Simulation summary

| Formula | Symmetry | Theory | Bulk modulus [GPa] |
|---|---|---|---|
| Ca3CuAu6Ge4 | Imm2 | DFT (r2SCAN) | 87 |
| Ta₃Ge | I4̄ | DFT (r2SCAN) | 211 |
| Ti3W | Fm-3m | DFT (r2SCAN) | 153 |
| KGaS2 | I-42d | r²SCAN+rVV10 | 36 |
| BaGe | P212121 | DFT (r2SCAN) | 33 |
| In₄GeTe₄ | Pa3̄ | r²SCAN+rVV10 | 28 |
| B₄As₄S₇ | P1̄ | r²SCAN+D4 | 28 |
| NaTa2N3 | P-3m1 | DFT (r2SCAN) | 175 |